Computed values

[G0W0 with spin-orbit coupling] triclinic Nb2Sr6O11 (space group P1): calculated band gap = 5.68 eV
[derived from HSE06, and from the study of doping limits (r²SCAN, against HSE06's band edges)] rocksaline MoMgN2: span between the two doping limits = 3.34 eV
[r²SCAN-L] tetragonal AuAg2Sr (space group I4/mmm): calculated band gap = 0.00 eV
[r²SCAN] orthorhombic CoGe2 (cobalt digermanide) (space group Cmce), (210)-oriented surface, without spin polarization: surface energy = 1.21 J/m2